{"compound": "HfWN2", "space_group": "No. 40", "method": "RPBE", "remark": "doubtful: it includes the strain energy of another functional's geometry", "relative energy taking the P-6m2 atomic ordering with 25% unlike-species pairs as zero [meV atom⁻¹]": -77.47}